- Ru replacing Ni at a (101) twin boundary in NiSi (MnP-type), 0.99 solute atoms/nm²: r²SCAN (remark: not checked against measurements; a lower structure may exist; the solute's site lies off the boundary plane) ΔE_seg, most stable site, referenced to the like site in bulk NiSi (negative for binding) 0.12 eV